Calculated properties

DFT-r2SCAN predicts that an O atom (bonded to 1 In and 2 Ga; 4.00 Å from the defect) at interstitial H (charge +1; as a hydroxyl; nearest metals Zn at 2.5 Å, Ga at 2.5 Å, Zn at 2.5 Å, Ga at 2.7 Å and Zn at 3.0 Å) in reduced-density amorphous InGaZnO4 (ρ = 5.53 g cm⁻³) (remark: not checked against measurements; a learned potential made the glass; without the cell's charged background, about 0.2 eV higher per unit of positive charge; with the core hole its sign may differ) has an initial-state O 1s binding-energy shift (relative to its element's mean in the defect-free film) of 0.36 eV and an initial-state O 1s binding-energy shift (relative to the same atom without the defect) of 0.38 eV.